Calculated properties

## PbCa2Br6, freestanding sheet
r2SCAN results
electron affinity: 3.27 eV